Computed values

| compound | symmetry | case | theory | remark | result |
|---|---|---|---|---|---|
| intermetallic Rh<sub>5</sub>Cu | C2/m | (010) facet, 5.6 Å film | PBEsol | - | density of states within about 0.2 eV of the Fermi level 1.830 states/eV per atom |
| intermetallic CoNi<sub>3</sub>Al<sub>3</sub> | Imm2 | (110) facet, 10.5 Å film | PBEsol | - | density of states within about 0.2 eV of the Fermi level 0.860 states/eV per atom; spin polarisation near the Fermi level -41.08 %; largest spin moment on one atom 1.136 μB |
| intermetallic MoNi<sub>2</sub> | I4/mmm | - | PBEsol | - | density of states within about 0.2 eV of the Fermi level 1.023 states/eV per atom; mean Fermi velocity 3.245 10⁵ m/s; shear modulus (Hill average) 107.3 GPa; Young's modulus (Hill average) 281.2 GPa; elastic constant C11 415.9 GPa; elastic constant C12 138.9 GPa |
| intermetallic YZn<sub>2</sub>Ga | P6<sub>3</sub>/mmc | - | PBEsol | - | density of states within about 0.2 eV of the Fermi level 0.180 states/eV per atom; shear modulus (Hill average) 43.25 GPa; Young's modulus (Hill average) 110.2 GPa; elastic constant C11 141.7 GPa; elastic constant C12 74.48 GPa; elastic constant C13 48.91 GPa |
| intermetallic NiBi<sub>4</sub> | P4/nbm | (100) facet, 9.7 Å film | HSE06 | - | density of states within about 0.2 eV of the Fermi level 0.431 states/eV per atom |
| intermetallic AuAg<sub>6</sub>Zn<sub>2</sub> | - | slab cut parallel to the (110) plane, about 11 Å thick (on the ordered crystal's own axes), with In for the outermost Ag | r2SCAN | - | density of states within about 0.2 eV of the Fermi level 0.312 states/eV per atom |
| intermetallic Ti<sub>5</sub>Mo | P-1 | (110) facet, 5.3 Å film | mTASK | - | density of states within about 0.2 eV of the Fermi level 1.002 states/eV per atom |
| intermetallic Ru<sub>3</sub>Ir | P6<sub>3</sub>/mmc | (10-10) facet, 9.3 Å film | HISS | doubtful | density of states within about 0.2 eV of the Fermi level 0.791 states/eV per atom |
| RbNdO<sub>2</sub> (rubidium neodymium oxide) | R-3m | (11-20) facet, 3.6 Å film | PBEsol | doubtful: the run may have ended in a false, metastable or unconverged electronic or spin state | density of states within about 0.2 eV of the Fermi level 1.660 states/eV per atom |
| intermetallic Ir<sub>3</sub>Zn<sub>2</sub> | R-3m | (10-11) facet, 4.7 Å film | r2SCAN | - | density of states within about 0.2 eV of the Fermi level 1.248 states/eV per atom |
| MgLaPdSi<sub>2</sub> (magnesium lanthanum palladium silicide) | I-4m2 | (100) facet, 8.3 Å film | r2SCAN+D3(BJ)-ATM+SOC | - | density of states within about 0.2 eV of the Fermi level 0.506 states/eV per atom |
| ScPtIn2 | I4/mmm | - | r2SCAN+SOC | doubtful | density of states within about 0.2 eV of the Fermi level 0.486 states/eV per atom |
| intermetallic Y<sub>4</sub>Zn<sub>3</sub>Al | R-3m | - | PBEsol | - | density of states within about 0.2 eV of the Fermi level 0.912 states/eV per atom |
| intermetallic SrMgZnGa<sub>2</sub> | I-4m2 | (100) facet, 4.4 Å film | r2SCAN+D3(BJ)-ATM | doubtful | density of states within about 0.2 eV of the Fermi level 0.402 states/eV per atom |
| NiSb<sub>2</sub> (nickel antimonide) | Pa-3 | (001) facet, 9.3 Å film | r2SCAN+rVV10 | - | density of states within about 0.2 eV of the Fermi level 0.377 states/eV per atom |
| TaIr5 | Cmmm | - | PBEsol | - | density of states within about 0.2 eV of the Fermi level 0.596 states/eV per atom |
| Ta3Ru4Al | P4/mmm | (110) surface, 10.8 Å film | PBEsol | - | density of states within about 0.2 eV of the Fermi level 0.691 states/eV per atom |
| intermetallic MgHf<sub>2</sub>In<sub>3</sub> | P4/mmm | (110) facet, 6.6 Å film | r2SCAN | doubtful | density of states within about 0.2 eV of the Fermi level 0.724 states/eV per atom |
| Hf<sub>2</sub>Co<sub>3</sub>Ge (hafnium cobalt germanide) | - | slab cut parallel to the (10-10) plane, about 9 Å thick (on the ordered crystal's own axes) | HISS | - | density of states within about 0.2 eV of the Fermi level 0.539 states/eV per atom |
| Hf<sub>8</sub>Si (hafnium silicide) | I4/mmm | (100) facet, 13.9 Å film | PBEsol | - | density of states within about 0.2 eV of the Fermi level 1.013 states/eV per atom |
| La<sub>3</sub>GeN | P4/mbm | (100) facet, 3.5 Å film | HSE06 | - | density of states within about 0.2 eV of the Fermi level 1.239 states/eV per atom |
| intermetallic Au<sub>2</sub>Al | I4<sub>1</sub>/amd | (001) facet, 5.7 Å film | PBEsol | - | density of states within about 0.2 eV of the Fermi level 0.417 states/eV per atom |
| intermetallic Pd<sub>4</sub>NiIn<sub>5</sub> | P4/mmm | (101) facet, 12.6 Å film | r2SCAN+rVV10 | - | density of states within about 0.2 eV of the Fermi level 0.388 states/eV per atom |
| WPd4 | I4/m | (001) surface, 7.6 Å film | r2SCAN+SOC | - | density of states within about 0.2 eV of the Fermi level 0.840 states/eV per atom |